r2SCAN meta-GGA predicts that Sr₂PdAu₄Sn₃ (space group P4̄m2, #115) has a ⟨q_Bader⟩(Sr) of 1.46 e, a ⟨q_Bader⟩(Pd) of -0.34 e, a ⟨q_Bader⟩(Au) of -0.91 e and a ⟨q_Bader⟩(Sn) of 0.35 e.
r2SCAN+rVV10 gives Bi₄GeS₇ (space group P3̄m1, #164) a ⟨q_Bader⟩(Bi) of 1.31 e, a ⟨q_Bader⟩(Ge) of 0.91 e and a ⟨q_Bader⟩(S) of -0.88 e.
r2SCAN meta-GGA gives BaAg₂Zn (space group R3m, #160) a ⟨q_Bader⟩(Ba) of 1.23 e, a ⟨q_Bader⟩(Ag) of -0.53 e and a ⟨q_Bader⟩(Zn) of -0.16 e.
r2SCAN meta-GGA gives RhPd (space group P3m1, #156) a ⟨q_Bader⟩(Rh) of 0.04 e and a ⟨q_Bader⟩(Pd) of -0.04 e.
r2SCAN meta-GGA gives Li₄PN₃ (space group Cc, #9) a ⟨q_Bader⟩(Li) of 0.88 e, a ⟨q_Bader⟩(P) of 3.18 e and a ⟨q_Bader⟩(N) of -2.23 e.
r2SCAN meta-GGA gives RhRuO4 (space group I41md) a ⟨q_Bader⟩(Rh) of 1.64 e, a ⟨q_Bader⟩(Ru) of 1.95 e and a ⟨q_Bader⟩(O) of -0.90 e.
r2SCAN meta-GGA predicts that Zr₄CoSi (space group I422, #97) has a ⟨q_Bader⟩(Zr) of 0.82 e, a ⟨q_Bader⟩(Co) of -1.42 e and a ⟨q_Bader⟩(Si) of -1.87 e.
r2SCAN meta-GGA predicts that parkerite-type Rh₃Bi₂Se₂ has a ⟨q_Bader⟩(Rh) of -0.21 e, a ⟨q_Bader⟩(Bi) of 0.68 e and a ⟨q_Bader⟩(Se) of -0.36 e.
r2SCAN meta-GGA gives Ca₂Ag₃Ga₄Al (space group P4̄m2, #115) a ⟨q_Bader⟩(Ca) of 1.42 e, a ⟨q_Bader⟩(Ag) of -0.77 e, a ⟨q_Bader⟩(Ga) of -0.38 e and a ⟨q_Bader⟩(Al) of 1.02 e.
r2SCAN+rVV10 gives K₂Sb₂TeSe₃ (space group P1, #1) a ⟨q_Bader⟩(K) of 0.81 e, a ⟨q_Bader⟩(Sb) of 0.85 e, a ⟨q_Bader⟩(Te) of -0.69 e and a ⟨q_Bader⟩(Se) of -0.88 e.
r2SCAN+rVV10 gives K₃AuI (space group P2₁/m, #11) a ⟨q_Bader⟩(K) of 0.65 e, a ⟨q_Bader⟩(Au) of -1.02 e and a ⟨q_Bader⟩(I) of -0.93 e.
r2SCAN+rVV10 gives Tl₅PS₄Cl₂ (space group Amm2, #38) a ⟨q_Bader⟩(Tl) of 0.65 e, a ⟨q_Bader⟩(P) of 1.55 e, a ⟨q_Bader⟩(S) of -0.84 e and a ⟨q_Bader⟩(Cl) of -0.71 e.
r2SCAN meta-GGA gives Sc₅S₂ (space group C2/c, #15) a ⟨q_Bader⟩(S) of -1.89 e.
r2SCAN meta-GGA gives Sr₂Pd (space group Pnma, #62) a ⟨q_Bader⟩(Sr) of 1.14 e and a ⟨q_Bader⟩(Pd) of -2.29 e.
r2SCAN meta-GGA predicts that Sc₃Cu₄Si₄ (space group Immm, #71) has a ⟨q_Bader⟩(Sc) of 1.57 e, a ⟨q_Bader⟩(Cu) of -0.39 e and a ⟨q_Bader⟩(Si) of -0.79 e.
r2SCAN+rVV10 gives LiMnIn₄Se₈ (space group R3m, #160) a ⟨q_Bader⟩(Li) of 0.88 e, a ⟨q_Bader⟩(Mn) of 1.22 e, a ⟨q_Bader⟩(In) of 1.24 e and a ⟨q_Bader⟩(Se) of -0.88 e.
r2SCAN meta-GGA predicts that Rh2AgB (space group R3m) has a ⟨q_Bader⟩(Rh) of -0.15 e, a ⟨q_Bader⟩(Ag) of 0.04 e and a ⟨q_Bader⟩(B) of 0.26 e.
r2SCAN+rVV10 gives RbInAl₂I₈ (space group P3̄, #147) a ⟨q_Bader⟩(Rb) of 0.89 e, a ⟨q_Bader⟩(In) of 0.66 e, a ⟨q_Bader⟩(Al) of 2.19 e and a ⟨q_Bader⟩(I) of -0.74 e.
r2SCAN+rVV10 predicts that ThSiTe (space group I4/mmm, #139) has a ⟨q_Bader⟩(Th) of 1.81 e, a ⟨q_Bader⟩(Si) of -0.79 e and a ⟨q_Bader⟩(Te) of -1.02 e.
r2SCAN meta-GGA predicts that CuAg₂Zn (space group P4mm, #99) has a ⟨q_Bader⟩(Cu) of -0.04 e, a ⟨q_Bader⟩(Ag) of -0.10 e and a ⟨q_Bader⟩(Zn) of 0.23 e.
r2SCAN meta-GGA gives Ti3Fe2Ga3 (space group P-62m) a ⟨q_Bader⟩(Ti) of 1.24 e, a ⟨q_Bader⟩(Fe) of -1.02 e and a ⟨q_Bader⟩(Ga) of -0.56 e.
r2SCAN+rVV10 gives (C₄H₈O₂S₂)(C₄H₆O₄) (space group P1̄, #2) a ⟨q_Bader⟩(C) of 0.34 e, a ⟨q_Bader⟩(H) of 0.17 e, a ⟨q_Bader⟩(O) of -1.27 e and a ⟨q_Bader⟩(S) of 1.25 e.
r2SCAN meta-GGA gives Ca₂Mg₅Zn₂Al (space group P4/mbm, #127) a ⟨q_Bader⟩(Ca) of 1.28 e, a ⟨q_Bader⟩(Mg) of 0.85 e, a ⟨q_Bader⟩(Zn) of -2.42 e and a ⟨q_Bader⟩(Al) of -1.99 e.
r2SCAN meta-GGA gives KLi₂TlF₆ (space group R3, #146) a ⟨q_Bader⟩(K) of 0.89 e, a ⟨q_Bader⟩(Li) of 0.92 e, a ⟨q_Bader⟩(Tl) of 1.91 e and a ⟨q_Bader⟩(F) of -0.77 e.
r2SCAN+rVV10 gives ErBi (erbium bismuthide) (space group Fm3̄m, #225) a ⟨q_Bader⟩(Er) of 1.63 e and a ⟨q_Bader⟩(Bi) of -1.63 e.
r2SCAN+rVV10 predicts that C17H13BrN4O2S (space group P-1) has a ⟨q_Bader⟩(C) of 0.27 e, a ⟨q_Bader⟩(H) of 0.14 e, a ⟨q_Bader⟩(O) of -1.24 e, a ⟨q_Bader⟩(N) of -1.03 e, a ⟨q_Bader⟩(S) of 0.31 e and a ⟨q_Bader⟩(Br) of -0.11 e.
r2SCAN meta-GGA gives MnPdZn2 (space group I4/mmm) a ⟨q_Bader⟩(Mn) of 0.69 e, a ⟨q_Bader⟩(Pd) of -0.85 e and a ⟨q_Bader⟩(Zn) of 0.08 e.
r2SCAN+U gives MnAs₃O₉ (space group C222₁, #20) a ⟨q_Bader⟩(Mn) of 1.98 e, a ⟨q_Bader⟩(As) of 2.85 e and a ⟨q_Bader⟩(O) of -1.17 e.
r2SCAN meta-GGA predicts that Y4GaCBi (space group Cmcm) has a ⟨q_Bader⟩(Y) of 1.62 e, a ⟨q_Bader⟩(Ga) of -2.25 e, a ⟨q_Bader⟩(C) of -2.31 e and a ⟨q_Bader⟩(Bi) of -1.93 e.
r2SCAN meta-GGA gives MgTaN₂ (space group I4₁/amd, #141) a ⟨q_Bader⟩(Mg) of 1.72 e, a ⟨q_Bader⟩(Ta) of 2.27 e and a ⟨q_Bader⟩(N) of -1.99 e.
r2SCAN meta-GGA gives BiScGeO₅ (space group C2/c, #15) a ⟨q_Bader⟩(Bi) of 2.01 e, a ⟨q_Bader⟩(Sc) of 2.14 e, a ⟨q_Bader⟩(Ge) of 2.44 e and a ⟨q_Bader⟩(O) of -1.32 e.
r2SCAN meta-GGA predicts that Ba3Ti2S7 (space group I4/mmm) has a ⟨q_Bader⟩(Ba) of 1.52 e, a ⟨q_Bader⟩(Ti) of 1.88 e and a ⟨q_Bader⟩(S) of -1.19 e.